When WNiB2 in Amm2 is calculated with isotropic Eliashberg theory in r2SCAN, the superconducting temperature by isotropic Eliashberg theory in r2SCAN is 4.3 K.